compound  symmetry  case  theory  result
Y4Ni2ZnGa  R-3m  -  PBEsol+DMFT  largest long-lived d-shell local moment in the paramagnetic state 0.131 μB; highest instantaneous on-site magnetic moment of the d electrons 1.030 μB; quasiparticle mass renormalisation 1.202
Fe2AuPdNi4  P4/mmm, No. 123  -  PBEsol+DMFT  largest long-lived d-shell local moment in the paramagnetic state 2.724 μB; highest instantaneous on-site magnetic moment of the d electrons 2.878 μB
In2Ti2O7  C2/m, No. 12  -2% biaxial strain in the (001) plane  PBEsol+DMFT  largest long-lived d-shell local moment in the paramagnetic state 0.000 μB; highest instantaneous on-site magnetic moment of the d electrons 1.196 μB
Hf2VIn  P4/mmm, No. 123  -  PBEsol+DMFT  largest long-lived d-shell local moment in the paramagnetic state 0.899 μB; highest instantaneous on-site magnetic moment of the d electrons 2.022 μB; quasiparticle mass renormalisation 1.597
FeGa  Pm-3m, No. 221  -  PBEsol+DMFT  largest long-lived d-shell local moment in the paramagnetic state 0.937 μB; highest instantaneous on-site magnetic moment of the d electrons 1.934 μB; quasiparticle mass renormalisation 2.110
AgCu2Cl4  P-42m, No. 111  at 2 GPa  PBEsol+DMFT  largest long-lived d-shell local moment in the paramagnetic state 0.007 μB; highest instantaneous on-site magnetic moment of the d electrons 0.161 μB; quasiparticle mass renormalisation 1.000
VFe3  I4/mmm  on the lattice of VPt3  PBEsol+DMFT  largest long-lived d-shell local moment in the paramagnetic state 2.072 μB; highest instantaneous on-site magnetic moment of the d electrons 2.544 μB
MnRuNi2Al4  P4/mmm, No. 123  -  PBEsol+DMFT  largest long-lived d-shell local moment in the paramagnetic state 2.337 μB; highest instantaneous on-site magnetic moment of the d electrons 2.761 μB
Cu2MnZrS4  Fmm2, No. 42  -  PBEsol+DMFT  largest long-lived d-shell local moment in the paramagnetic state 4.650 μB; highest instantaneous on-site magnetic moment of the d electrons 4.690 μB
NbNi2  Immm, No. 71  -  PBEsol+DMFT  largest long-lived d-shell local moment in the paramagnetic state 0.093 μB; highest instantaneous on-site magnetic moment of the d electrons 1.748 μB; quasiparticle mass renormalisation 1.311
hexagonal FeGe  P6/mmm  +2.4% uniaxial strain along [11-20], other dimensions held  PBEsol+DMFT  largest long-lived d-shell local moment in the paramagnetic state 1.241 μB; highest instantaneous on-site magnetic moment of the d electrons 2.009 μB; quasiparticle mass renormalisation 2.732
MgAgAs-type TiPtGe  -  -  PBEsol+DMFT  largest long-lived d-shell local moment in the paramagnetic state 0.000 μB; highest instantaneous on-site magnetic moment of the d electrons 1.574 μB
V2CAs2  R-3m, No. 166  -0.75% biaxial strain in the (0001) plane  PBEsol+DMFT  largest long-lived d-shell local moment in the paramagnetic state 0.137 μB; highest instantaneous on-site magnetic moment of the d electrons 1.779 μB; quasiparticle mass renormalisation 1.150
TaTiMoPd  P4mm, No. 99  +4.5% shear strain between [100] and [001]  PBEsol+DMFT  largest long-lived d-shell local moment in the paramagnetic state 0.099 μB; highest instantaneous on-site magnetic moment of the d electrons 1.701 μB; quasiparticle mass renormalisation 1.083
Y3PdZn2  P4/mmm, No. 123  -2.4% uniaxial strain along [001]  PBEsol+DMFT  largest long-lived d-shell local moment in the paramagnetic state 0.000 μB; highest instantaneous on-site magnetic moment of the d electrons 0.743 μB; quasiparticle mass renormalisation 1.001
CoSn2  I4/mcm, No. 140  +0.8% biaxial strain in the (100) plane  PBEsol+DMFT  largest long-lived d-shell local moment in the paramagnetic state 0.195 μB; highest instantaneous on-site magnetic moment of the d electrons 1.397 μB; quasiparticle mass renormalisation 1.369